LaRhAl₄Si₂ [P4/mmm, #123] was studied in HSEsol, where its average DOS within approximately ±0.4 eV of the Fermi level equals 0.240 states/eV per atom.
Within GGA-PBEsol, the (100) surface of OsTe2 [Pnnm] (21.1 Å film) is found to have a calculated band gap of 0.00 eV.
Within GGA-PBEsol, B₂₄AuSi₇ [Cm, #8] (dopants close together) (remark: doubtful: the moment doesn't fit the electron count, so bands are partly filled on this k-mesh) is found to have a cell spin magnetic moment of 0.758 μB and a highest spin moment of any atom of 0.051 μB.
ZrMoO₄ [I4₁/amd, #141] was studied in LDA, where its highest spin moment of any atom equals 1.190 μB.
Within PET-OMat-S (machine-learned potential), Y₄TaN₅ [I4, #79] is found to have a B0 of 150 GPa.
Within r²SCAN, the (112̄0) surface plane of LaPdCuGa [R3m, #160] (4.3 Å thick) is found to have an average DOS within approximately ±0.2 eV of the Fermi level of 0.882 states/eV per atom.
Within HSE03, the (112̄0) surface plane of Sc₄RhAu₂Ag [R3̄m, #166] (9.4 Å thick) is found to have an average DOS within approximately ±0.2 eV of the Fermi level of 0.709 states/eV per atom.
Within r²SCAN, Nb₂WCo₉ [R3m, #160] is found to have an a of 5.087 angstrom and a c-axis lattice parameter of 18.49 angstrom.